{"compound": "Nb7Ti", "space_group": "I4/mmm, no. 139", "method": "DFT (LDA)", "average DOS within approximately ±0.2 eV of the Fermi level [states/eV per atom]": 1.681}